| Compound | Symmetry | System | Functional | Remark | Result |
|---|---|---|---|---|---|
| CdCl2-type cobalt chloride | - | - | RPBE//rev-vdW-DF2 | not checked against measurements; open d shells are described poorly without a U | harmonic-phonon reaction free energy for formation from solid Co and Cl$_{2}$ gas (200 °C, 1 bar) -0.297 eV/atom; harmonic-phonon reaction free energy for formation from solid Co and Cl$_{2}$ gas (300 °C, 1 bar) -0.248 eV/atom; harmonic-phonon reaction free energy for formation from solid Co and Cl$_{2}$ gas (400 °C, 1 bar) -0.199 eV/atom |
| monoclinic ZrO2 | P21/c | Sc on Zr's site | DFT (r2SCAN) | - | no. of unpaired electrons for defect charge 0 1; no. of unpaired electrons for defect charge -1 0.0 |
| a-Ta$_{2}$O$_{5}$ (4.7 OH/nm²) | - | Hf(NO3)4 adsorbed, 1.27 nm² cell, gas at 10 Pa | transition-state theory on r2SCAN+rVV10 | not checked against measurements; one patch of a glass that a learned potential made; the slab has a lower form | log10 θ$_{eq}$ of the intact molecule at 250 °C, neglecting reactions 0.0 |
| the reaction Si2H6* → SiH3SiH2* + H* on Si-terminated tetragonal MoSi2(112) precovered with 12.1 O per nm² | - | 1.24 nm² cell | rev-vdW-DF2 | the layer has a lower arrangement that the search missed; the surface itself rearranges; may include a further rebuilding of the surface | d(Si–H) at the transition state for the bond being cleaved 2.06 Å; transition-state imaginary-mode wavenumber with immobile slab atoms, sign dropped 1013 cm-1; Bader charge on the adsorbate in the transition state (net) -0.29 e; E$_{ZPE}$(TS) − E$_{ZPE}$(IS) -0.06 eV |
| clean W(110) surface | - | reaction Mo(C6H6)2 → C12H11Mo* + H* (by C-H scission) at a full inhibitor layer of (dimethylamino)trimethylsilane (bound by SiMe3(NMe2) → SiC5H14N* + ½ H2; 2.0 per nm²), less one molecule per cell,, 1.48 nm² cell | optB88-vdW//r2SCAN+rVV10 | not checked against measurements | activation barrier relative to the adsorbed state 0.09 eV |
| gas-phase reaction AlH2(SH) → AlH + H2S | - | - | ωB97M-V//PBE0-D3(BJ) | not checked against measurements | ΔH$_{rxn}$ at 298 K 223.3 kJ/mol; Gibbs free energy change of the reaction at 298 K and 1 bar 186 kJ/mol; Gibbs free energy change of the reaction at 500 K and 1 bar 161 kJ/mol; Gibbs free energy change of the reaction at 700 K and 1 bar 136 kJ/mol |
| the gas-phase dissociation SiO(OH) → SiO + OH | - | - | B2GP-PLYP-D3(BJ)//ωB97X-D3(BJ) | not checked against measurements | BDE at 0 K 2.60 eV |
| alpha-quartz silica | P3$_{2}$21, no. 154 | Ge$_{\mathrm{Si}}$-O$_{\mathrm{i}}$ associate, charge +2, spin 1, about C1 symmetry | DD-PBE0 on HSE06 geometries | such values missed their lab check; not corrected for spin contamination | axial ZFS D$_{SS}$ from the spin-spin interaction alone 64685 MHz; spin-spin ZFS parameter abs(E$_{SS}$) 288 MHz |
| vacancy of O at the 180° domain wall on (11-20) in R3c LiNbO3 | - | the Y wall, charge +2, defect at (0.25, 0.625, 0.875) of the non-polar parent's rhombohedral cell, one defect per 82 Å² of wall | r2SCAN+rVV10 | not checked against measurements; uncorrected for its images' field, which can attract the wall | binding energy between defect and domain wall, E$_{b}$ > 0 for attraction 0.072 eV; absolute value of the defect energy difference between the two domains 0.020 eV |
| rupture of the Si–Cl bond on acid (H$_{3}$O⁺) hydrolysis of SiH$_{3}$-Cl in water | - | 3 further explicit waters, etchant at 1 mol/L, associative path | LC-ωPBE-D3(BJ)/SMD//B3LYP-D4 | this method missed its lab check; probably too high, as the hydronium must stay beside the bond | free energy of the pre-reaction complex with respect to the isolated reactants at 25 °C 33.5 kJ/mol; ΔG(INT) vs. separated reactants (adduct, 25 °C) 54.0 kJ/mol; Gibbs energy of the Si–Cl cleavage/H-transfer transition state TS2 at 25 °C relative to the reactants at infinite separation 66.7 kJ/mol; ΔG$_{PC}$ relative to isolated reactants (T = 25 °C) 51.4 kJ/mol |
| otherwise H-covered Si(001)-2×1 | - | band of the rock of SiH3 bonded to Ge (2 modes per cell) at the reacting site after the step SiH3Cl(g) → SiH3* + Cl* (at the two atoms of one dimer (bare Ge and bare Ge)), 2.4 nm² cell | r2SCAN+rVV10 | the product may have lower forms | harmonic vibrational frequency of the band's lowest mode 508 cm-1; position of the band's highest-lying mode in the harmonic approximation 517 cm-1 |
| amorphous indium gallium oxide with an atomic In:Ga ratio of 3:1 | - | O atom (bonded to 3 In; 3.36 Å from the defect) at interstitial H (charge -1; as H on metal; nearest metals In at 1.9 Å, In at 2.0 Å, In at 3.2 Å, In at 3.4 Å and In at 3.5 Å) | DFT (r2SCAN) | not checked against measurements; a learned potential made the glass; usually not the lowest form at this charge; without the cell's charged background, about 0.2 eV higher per unit of positive charge; with the core hole its sign may differ | initial-state O 1s core-level binding energy shift relative to the O average in the defect-free film -0.23 eV; initial-state O 1s core-level shift (CLS) from the same atom's binding energy in the pristine structure -0.02 eV |